First-principles data

Q: What does DFT (r2SCAN) give for Fe2Co3Pd2 in C2/m (remark: doubtful: it includes the strain energy of another functional's geometry)?
A: The E_form is 0.02 eV atom⁻¹.

Q: What does vdW-DF2 give for NaAlSiTe4 in No. 82?
A: The orientationally averaged effective hole mass (harmonic average) is 0.662 m0.